Calculations on the reaction OH* + AcOH → OAc* + H2O (AcOH = acetic acid) on amorphous MoO₃, OH coverage 4.1 nm⁻² (native MoOx model) (1.46 nm² periodic slab model) with optB88-vdW//r2SCAN+rVV10 (remark: not checked against measurements; one patch of a glass that a learned potential made) yield an adsorbed-product state energy with respect to the isolated reactants of -0.58 eV, an E(separated products) − E(separated reactants) of -0.05 eV and a ΔE_des (gaseous product) of 0.53 eV. With HSE06-D3(BJ)//r2SCAN+rVV10 with a CCSD(T) cluster correction, we obtain for the reaction MoF5* + H2 → MoHF4* + HF on amorphous Si₃N₄ surface with 4.3 NH₂ and 4.3 NH groups per nm² after MoF₆ reacts with N-H* to form N-MoF₅* and release HF (1.16 nm² periodic slab model) (remark: not checked against measurements; its edge-sharing tetrahedra may be unusually reactive; one patch of a glass that a learned potential made; the precursor's own reaction is doubtful; the slab has a lower form) an adsorbed-product state energy with respect to the isolated reactants of 0.44 eV, an E(separated products) − E(separated reactants) of 1.05 eV and a ΔE_des (gaseous product) of 0.62 eV. With rev-vdW-DF2, we obtain for the reaction CH₃NCH* + O* → CH₃NC* + OH* on the Mo(111) surface (remark: not checked against measurements) a ΔEr (each adsorbed species calculated separately) of 0.23 eV. Calculations on the reaction PCl2* → PCl* + Cl* (decomposition of an adsorbed fragment; the group's Cl moves to a surface Si atom that is two bonds from its site, and its P atom bonds to a surface Si atom that is two bonds from its site) at the two atoms of one dimer (Si-PCl2 and Si-Cl) on Si(001)-(2×1) with no spectator adsorbates around the reaction site (2.36 nm² simulation cell) with r2SCAN+rVV10 (remark: not checked against measurements; a bare dimer is flat rather than buckled in some state) yield a reaction energy (negative = exothermic) of -1.03 eV and a ΔE to the best-site product found of -1.33 eV.